DFT results

ZrMoMn [Imma] by r²SCAN → width of the photon-energy range with indefinite permittivity 0.00 eV, C*ab 1, CIELAB lightness 82, a* (CIE 1976 L*a*b*) 0.00, b* 1, minimum plasma energy over polarizations 2.36 eV
tetragonal Mn2DySi2 [I4/mmm] by r²SCAN → width of the photon-energy range with indefinite permittivity 0.00 eV, C*ab 3, CIELAB lightness 74, a* (CIE 1976 L*a*b*) 3, b* 0.0, minimum plasma energy over polarizations 3.18 eV
Sc2Mo [P4/nmm] by r²SCAN+rVV10 → width of the photon-energy range with indefinite permittivity 0.00 eV, C*ab 2, CIELAB lightness 76, a* (CIE 1976 L*a*b*) 0.00, b* 2, minimum plasma energy over polarizations 1.93 eV
monoclinic Sn2RbSb2 [C2/m] by r²SCAN+rVV10 → width of the photon-energy range with indefinite permittivity 0.38 eV, C*ab 8, CIELAB lightness 71, a* (CIE 1976 L*a*b*) 5, b* -6, minimum plasma energy over polarizations 0.83 eV
YRh6P4 [P-6] by r²SCAN → width of the photon-energy range with indefinite permittivity 0.00 eV, C*ab 1, CIELAB lightness 76, a* (CIE 1976 L*a*b*) -1, b* 0.0, minimum plasma energy over polarizations 1.54 eV
trigonal Zr3Sc2N4 [P-3m1] by r²SCAN → width of the photon-energy range with indefinite permittivity 0.00 eV, C*ab 18, CIELAB lightness 67, a* (CIE 1976 L*a*b*) 6, b* 17, minimum plasma energy over polarizations 2.78 eV
Y2CoSi2 [C2/m] by r²SCAN → width of the photon-energy range with indefinite permittivity 0.00 eV, C*ab 4, CIELAB lightness 73, a* (CIE 1976 L*a*b*) 1, b* 4, minimum plasma energy over polarizations 1.97 eV
Fe5Sn [P-3m1] by r²SCAN+rVV10 → width of the photon-energy range with indefinite permittivity 0.00 eV, C*ab 4, CIELAB lightness 77, a* (CIE 1976 L*a*b*) 3, b* 3, minimum plasma energy over polarizations 5.00 eV
rhombohedral Ga4Co2Mn [R-3m] by r²SCAN → width of the photon-energy range with indefinite permittivity 0.00 eV, C*ab 6, CIELAB lightness 73.6, a* (CIE 1976 L*a*b*) 5, b* 5, minimum plasma energy over polarizations 1.28 eV
trigonal PdTe2 [P-3m1] by r²SCAN → width of the photon-energy range with indefinite permittivity 0.00 eV, C*ab 3, CIELAB lightness 91, a* (CIE 1976 L*a*b*) -1, b* 3, minimum plasma energy over polarizations 5.29 eV
orthorhombic IrScGe [Pnma] by r²SCAN → width of the photon-energy range with indefinite permittivity 0.00 eV, C*ab 2, CIELAB lightness 74, a* (CIE 1976 L*a*b*) 2, b* 1, minimum plasma energy over polarizations 1.45 eV
orthorhombic Au3Sr2As [Imm2] by r²SCAN+rVV10 → width of the photon-energy range with indefinite permittivity 0.38 eV, C*ab 7, CIELAB lightness 73, a* (CIE 1976 L*a*b*) -5, b* -5, minimum plasma energy over polarizations 0.88 eV
trigonal Sn2Pd2Mg [P-3m1] by r²SCAN → width of the photon-energy range with indefinite permittivity 0.00 eV, C*ab 4, CIELAB lightness 79, a* (CIE 1976 L*a*b*) -2, b* -4, minimum plasma energy over polarizations 4.30 eV
Ba3ZnAl4 [P63mc] by r²SCAN → width of the photon-energy range with indefinite permittivity 0.00 eV, C*ab 1, CIELAB lightness 78, a* (CIE 1976 L*a*b*) -1, b* 1, minimum plasma energy over polarizations 2.52 eV
monoclinic Ni3Pr4C5 [C2/m] by r²SCAN → width of the photon-energy range with indefinite permittivity 0.00 eV, C*ab 4, CIELAB lightness 72, a* (CIE 1976 L*a*b*) 2, b* 3, minimum plasma energy over polarizations 1.41 eV
VNi5Cu2 [I4/mmm] by r²SCAN → width of the photon-energy range with indefinite permittivity 0.00 eV, C*ab 3, CIELAB lightness 86.7, a* (CIE 1976 L*a*b*) -1, b* 2, minimum plasma energy over polarizations 2.90 eV
trigonal Bi2AuNi [P-3m1] by r²SCAN+rVV10 → width of the photon-energy range with indefinite permittivity 0.00 eV, C*ab 2, CIELAB lightness 84.4, a* (CIE 1976 L*a*b*) 0.00, b* -2, minimum plasma energy over polarizations 4.59 eV
hexagonal BiSc2Se [P6_3/mmc] by r²SCAN+rVV10 → width of the photon-energy range with indefinite permittivity 0.26 eV, C*ab 2, CIELAB lightness 72, a* (CIE 1976 L*a*b*) -2, b* 0.0, minimum plasma energy over polarizations 1.53 eV
orthorhombic CoYC2 [Amm2] by r²SCAN → width of the photon-energy range with indefinite permittivity 0.15 eV, C*ab 7, CIELAB lightness 65.4, a* (CIE 1976 L*a*b*) 3, b* -6, minimum plasma energy over polarizations 1.96 eV
hexagonal Hf2S [P6_3/mmc] by r²SCAN → width of the photon-energy range with indefinite permittivity 0.00 eV, C*ab 3, CIELAB lightness 75.6, a* (CIE 1976 L*a*b*) 1, b* 3, minimum plasma energy over polarizations 2.98 eV
tetragonal Zn2La4O [I4/mmm] by r²SCAN → width of the photon-energy range with indefinite permittivity 0.00 eV, C*ab 6, CIELAB lightness 82, a* (CIE 1976 L*a*b*) -5, b* 3, minimum plasma energy over polarizations 2.41 eV
cubic Pt7Li [Fm-3m] by r²SCAN → width of the photon-energy range with indefinite permittivity 0.00 eV, C*ab 6, CIELAB lightness 91, a* (CIE 1976 L*a*b*) -1, b* 6, minimum plasma energy over polarizations 7.03 eV
rhombohedral Ag5Pd3 [R-3m] by r²SCAN+rVV10 → width of the photon-energy range with indefinite permittivity 0.00 eV, C*ab 2, CIELAB lightness 81, a* (CIE 1976 L*a*b*) 1, b* 2, minimum plasma energy over polarizations 6.51 eV
orthorhombic Ag2Te3 [Fdd2] by r²SCAN+rVV10 → width of the photon-energy range with indefinite permittivity 0.00 eV, C*ab 3, CIELAB lightness 77, a* (CIE 1976 L*a*b*) 1, b* 3, minimum plasma energy over polarizations 1.94 eV